First-principles data

Within PBEsol + Landauer transport, the CsCl-type RuAl(110)/28.6 O atoms per nm²/CsCl-type RuAl(110) junction (written bottom/top, parallel close-packed rows) (remark: the same calculation in r2SCAN missed its lab check on sharp joins of pure metals; an idealized interface; tunneling, so only an order of magnitude; its magnetic state is unsure; a lower structure may exist) is found to have a specific resistance of one spin channel alone (spin up) of 360 fΩ m² and a specific resistance of one spin channel alone (spin down) of 360 fΩ m².
Within r2SCAN + Landauer transport, cobalt on the Al sublattice at the Σ3 (111)[1-10] symmetric tilt grain boundary in NiAl with the CsCl structure (3.52 solutes per nm² of boundary) (remark: this method missed its lab check on pure metals' clean boundaries; what a magnetic solute adds depends strongly on the functional; may not be converged) is found to have a specific resistance of one spin channel alone (spin up) of 1.85 fΩ m² and a specific resistance of one spin channel alone (spin down) of 2.29 fΩ m².